Simulation summary

We ran DFT (LDA) on trigonal B4N3As [#156] and found that its N(E) within ~0.4 eV of EF is 0.152 states/eV per atom.

When the rhombohedral InGaPAs (11-20) surface [#160] (8.1 Å film) is calculated with DFT (r2SCAN), the ionization potential (IP) is 5.34 eV.

In the lab, Ni (Fm-3m) shows a mean surface energy of 2.28 J/m² (crystal-vapor). We ran CHGNet 0.3.0 (machine-learned potential) on the hcp nickel (10-10) surface (8.6 Å film) and found that its E_surf is 1.82 J/m².

We ran DFT-PBEsol on the (11-20) face of rhombohedral lithium gallium diselenide (LiGaSe2) [#160] (16.2 Å film) and found that its ionization potential (IP) is 5.49 eV.

When the rhombohedral Y3In2N5 (11-20) surface [#166] (6.9 Å film) is calculated with DFT (LDA), the ionization potential (IP) is 3.98 eV.

We ran AM05 on cubic CoAuCuIn [#216] and found that its N(E) within ~0.2 eV of EF is 0.785 states/eV per atom and its average vF is 3.844 10⁵ m/s.

When the point defect P_Al⁰ in orthorhombic Ga2AlP3 [#44] (30-atom cell, from the pure elements) is calculated with PET-OMAD-S (machine-learned potential), the defect formation energy is 2.39 eV.

When the orthorhombic GaAl2P2As (010) surface [#44] (7.8 Å film) is calculated with DFT (r2SCAN), the ionization potential (IP) is 5.70 eV.

When a free-standing 2D crystal of molybdenum(IV) selenide (MoSe2) is calculated with DFT-PBE, the lattice constant a is 3.320 angstrom, the average nearest-neighbor distance is 2.542 angstrom, the geometric thickness (center to center of the outermost atoms) is 3.338 angstrom and the mean separation ⟨d⟩ between selenium and its 3 closest neighbors is 2.542 angstrom.

When the point defect V_P⁰ (next to 1 Al and 3 In) in monoclinic In4AlP3As2 [#8] (30-atom cell) is calculated with r2SCANh+D4, the max. atomic spin moment ms is 0.089 Bohr magnetons.

When the trigonal InGaNAs (11-20) surface [#156] (5.4 Å film) is calculated with RPBE, the CBM depth below vacuum is 4.38 eV.

When SiC (phase not stated) is measured, the mean surface energy is 2.8 J/m² (ceramic). When the (010) face of monoclinic carborundum (SiC) [#8] (8.4 Å film) is calculated with DFT-PBE, the E_surf is 1.18 J/m².

When the B1 lithium hydride (110) surface (4.2 Å film) is calculated with HSE03, the ionization potential (IP) is 4.47 eV.

We ran DFT-PBEsol on the (001) surface of monoclinic HfO2 [P21/c] (10.4 Å film) and found that its ionization potential (IP) is 7.12 eV.

When the tetragonal YInN2 (100) surface [#129] (3.4 Å film) is calculated with DFT-PBE, the CBM depth below vacuum is 3.36 eV.

We ran DFT-PBE on orthorhombic YRe2SiC [#63] and found that its atomic volume is 15.6 Å³ per atom.